compound & space group & case & functional & remark & result \\
\hline
In$_{3}$Ag$_{5}$ & P3m1, #156 & neutral vacancy on the Ag sublattice (VAg) (site 1 of 5), 32-atom supercell & GGA-PBEsol & - & density of states within about 0.4 eV of the Fermi energy 0.327 states/eV per atom \\
CoMgGe & P4/nmm, #129 & substitutional Ir impurity at the Co site (IrCo), 1 out of 8 & LAK & - & density of states within about 0.4 eV of the Fermi energy 0.434 states/eV per atom \\
AlCuRh$_{2}$ & P4/mmm, #123 & substitutional Ga impurity at the Al site (GaAl), 1 out of 8 & r2SCAN+SOC & - & density of states within about 0.4 eV of the Fermi energy 0.811 states/eV per atom \\
Mn$_{8}$Ta$_{3}$Hf & P3m1, #156 & substitutional Co impurity at the Mn site (CoMn) (site 4 of 4), x_Co = 12.5% & HSE & doubtful: the cells may be in different spin or electronic states, so their differences needn't come from the stated change & density of states within about 0.4 eV of the Fermi energy 0.421 states/eV per atom; spin polarization near the Fermi level 18.41 %; net spin magnetic moment per cell 20.58 μ_B \\
CuSbSnS4 & Imma & neutral Cu interstitial, 28-atom cell & r2SCAN+rVV10+SOC & - & density of states within about 0.4 eV of the Fermi energy 0.192 states/eV per atom \\
VMnTlCl$_{6}$ & P312, #149 & - & LDA & - & density of states within about 0.4 eV of the Fermi energy 0.462 states/eV per atom; spin polarization near the Fermi level 100 %; largest local magnetic moment (spin contribution) 4.405 μ_B \\
VPt7Ge2 & I4/mmm & Hf substituting for V, 1 in 5 & r²SCAN & - & density of states within about 0.4 eV of the Fermi energy 0.461 states/eV per atom; spin polarization near the Fermi level 27.41 %; net spin magnetic moment per cell 6.467 μ_B; largest local magnetic moment (spin contribution) 1.703 μ_B \\
AgLaMg & P$\bar{6}$2m, #189 & substitutional Ni impurity at the Ag site (NiAg) (6-fold site), 1 out of 9 & r²SCAN & - & density of states within about 0.4 eV of the Fermi energy 0.912 states/eV per atom \\
Ge$_{5}$Se$_{6}$ & C2/m, #12 & - & HSE & - & density of states within about 0.4 eV of the Fermi energy 0.334 states/eV per atom \\
HfPtGe & P31m & - & revTPSS & - & density of states within about 0.4 eV of the Fermi energy 0.402 states/eV per atom \\
GaZn$_{3}$Pu$_{2}$ & R$\bar{3}$m, #166 & - & GGA-PBEsol & - & density of states within about 0.4 eV of the Fermi energy 1.628 states/eV per atom; spin polarization near the Fermi level 70.45 %; largest local magnetic moment (spin contribution) 5.183 μ_B; enthalpy of mixing ΔH$_{mix}$ from the Fd$\bar{3}$m end members PuZn$_{2}$ and PuGa$_{2}$ -23.59 meV atom⁻¹ \\
Ti$_{2}$B$_{3}$ & Cmcm, #63 & neutral vacancy on the B sublattice (VB) (site 1 of 3), 50-atom supercell & HSE & - & density of states within about 0.4 eV of the Fermi energy 0.250 states/eV per atom \\
Pd$_{3}$PtCa$_{2}$Si$_{4}$ & P$\bar{4}$m2, #115 & neutral Pt-on-Pd antisite defect (PtPd) (5-fold site), 40-atom supercell & WC & - & density of states within about 0.4 eV of the Fermi energy 0.458 states/eV per atom \\
CuAl2-type Ta2Ni & I4/mcm & Ge substituting for Ni, 25% Ge & TASK & - & density of states within about 0.4 eV of the Fermi energy 0.686 states/eV per atom \\
Y2Ir4CuP3 & P-4m2 & neutral Y vacancy, 40-atom cell & r2SCAN+SOC & - & density of states within about 0.4 eV of the Fermi energy 0.316 states/eV per atom \\
ZnAuCa$_{4}$ & P4/mmm, #123 & neutral vacancy on the Au sublattice (VAu), 24-atom supercell & vdW-DF-C09 & - & density of states within about 0.4 eV of the Fermi energy 0.812 states/eV per atom \\